{"compound": "monoclinic ZrY₂O₅", "space_group": "C2/c, #15", "method": "r²SCAN", "shear modulus [GPa]": 53, "Young's modulus [GPa]": 142}
{"compound": "InAlSb2", "space_group": "P-4m2", "system": "temperature: 600, carriers: electrons, doping: 19", "method": "phonons at Γ and the response to a field (r2SCAN+rVV10)", "static permittivity, as AMSET was given it": 13.7, "polar phonon's effective energy [meV]": 25}
{"compound": "CuSiAsTe", "space_group": "R3m", "method": "HSE06+D3", "volume [Å³/atom]": 22.4}
{"compound": "tetragonal Tl₂Pd", "space_group": "I4/mcm, #140", "method": "Ziman's formula (on r2SCAN's electron-phonon coupling, with PBEsol's spin-orbit correction)", "rise of the phonon-limited resistivity with temperature at 300 K in r2SCAN, with any correction for spin-orbit coupling [% per K]": 0.338}